Calculated properties

compound, symmetry, system, method, remark, result
Ir(acac)3 on the B-covered Ir(111) surface (B coverage 23.6 nm⁻²), -, "1.61 nm² cell, acac: acetylacetonate", r²SCAN+rVV10//rev-vdW-DF2, the same calculation in rev-vdW-DF2 missed its lab check on clean surfaces; the search may have missed a lower arrangement of the layer, ΔE_ads (negative for stable adsorption) -1.91 eV; shift in adsorption energy vs. the clean surface (positive if weaker) 1.15 eV
Ce-alloyed polar Pca2₁ HfO2 with Ce on 6.25% of cation sites, -, "(001) thin film, in-plane biaxial strain 0%, one Hf30Ce2O64 quasirandom supercell, homogeneous ferroelectric switching along the Pbcm path in which O²⁻ penetrates the cation planes", LDA, the same calculation in r2SCAN+rVV10 missed its lab check; real films switch at far lower fields, "Ec,int from the path's maximum slope, forward direction 19.4 MV/cm; backward-switching intrinsic Ec, from the steepest gradient of the energy–polarization path 19.4 MV/cm"
dissociation of CoFCl⁻ into CoF and Cl⁻ in the gas phase, -, -, ωB97M-V//ωB97X-D3(BJ), not checked against measurements; a ground state's spin is unsure; spin-contaminated, dissociation energy D_0 2.98 eV
hydroxylated (001) surface of anatase TiO2 with 4.7 terminal OH per nm², -, "etch step *Ti + *OH + HF(g) + HF(g) → *Ti-F + HF(g) + H2O(g) (HF turning OH into H2O, with a second HF as the proton's relay), periodic surface cell, 1.28 nm² in area", transition-state theory on HSE06-D3(BJ)//r²SCAN+rVV10, not checked against measurements; the products lie above the transition state, "log10 of the unimolecular rate constant in s⁻¹ at 25 °C, adsorbed state to transition state 4.1; log10 of the unimolecular rate constant in s⁻¹ at 250 °C, adsorbed state to transition state 7.3; log10 of the unimolecular rate constant in s⁻¹ at 600 °C, adsorbed state to transition state 9.0"
F atom loss from gaseous SiHFCl to form SiHCl, -, -, PBE0-D3(BJ)//ωB97X-D3(BJ), not checked against measurements, bond dissociation energy at 0 K 5.14 eV
V_O in low-density a-InGaZnO4 (5.24 g/cm³), -, "realization no. 6 of the 168-atom cell, electron chemical potential at the CBM, atomic reference ½O2", HSE06 (relaxed in HSE06), a learned potential made the glass; not checked against measurements; corrected for the glass's own relaxation, formation energy at the most stable site in charge state +2 2.80 eV
monoclinic HfO2, P21/c, "Sn on Hf's site next to a vacancy of O, charge +1, spin 1/2, on the O site with 3 Hf at a mean 2.08 Å, about C1 symmetry, nucleus: Sn with 6 O at 2.07 to 2.33 Å, part of the defect and with the most spin", PBEsol on HSE06 geometries, this charge is never the stable one, integrated spin magnetization in the atom's Voronoi volume 0.360 electrons
gallium mononitride, -, "Au_Ga, isotropic average, defect density 1e20 cm-3, +1 charge state, 3 unpaired spins, electron-phonon scattering not included", r²SCAN + T-matrix and Boltzmann transport, this method missed its lab check on dopants that give free carriers; leaves out scattering by the defect's spin or reorientation, lattice thermal conductivity at 300 K with defect scattering from the mass difference only 109 W/m-K
layer of surface-bound PF3 on (010)-oriented NiSi with nickel–silicon termination (unit cell with b < a < c), -, slab area 1.16 × 10⁻¹⁴ cm² per cell, rev-vdW-DF2, "not checked against measurements; the surface itself rearranges; at best metastable in rev-vdW-DF2; a forced packing, past saturation", "average E_ads at 6.9 adsorbates/nm², negative for exothermic adsorption -0.35 eV"
a-InGaO (In:Ga = 3:1), -, "O atom (bonded to 1 In and 2 Ga; 2.72 Å from the defect) at an O vacancy (charge 0; the missing O was bonded to 2 In and 2 Ga; nearest metals Ga at 1.8 Å, In at 1.9 Å, Ga at 2.2 Å, In at 2.7 Å and Ga at 3.3 Å)", r2SCAN, not checked against measurements; a learned potential made the glass; it may ionize in a larger cell; with the core hole its sign may differ, "ΔEB(O 1s, initial state) with respect to the pristine-film O average 0.07 eV; initial-state O 1s core-level shift (CLS) from the same atom's binding energy in the pristine structure -0.11 eV"
monoclinic zirconium(IV) oxide, P2_1/c, "C_O, charge -1, spin 1/2, on the O site with 4 Zr at a mean 2.21 Å, about C1 symmetry, nucleus: C with 4 Zr at 2.17 to 2.28 Å, part of the defect and with the most spin", r²SCAN on HSE06 geometries, this charge is never the stable one; in a test radical the isotropic part was over 25% off the all-electron value, ¹³C isotropic hyperfine parameter a_iso 72.8 MHz; anisotropic ¹³C HFC A_aniso (A∥ = A_iso + 2A_aniso) 59.5 MHz
reaction between adsorbed Cu(acac)2 and one oxygen adatom on Cu(111) yielding surface-bound Cu(CH3C(O)CHC(CH2)O)(acac) and OH species, -, acac: acetylacetonate, harmonic transition-state theory on r²SCAN+rVV10//rev-vdW-DF2, "the same calculation in rev-vdW-DF2 missed its lab check on barriers; the barrier may be too low, as DFT didn't follow the whole path; a lower minimum lies just before the saddle", "log10 k_fwd (s⁻¹ per site, unit coverages) at 200 °C 9.3; log10 k_fwd (s⁻¹ per site, unit coverages) at 300 °C 9.7; log10 k_fwd (s⁻¹ per site, unit coverages) at 400 °C 10.1"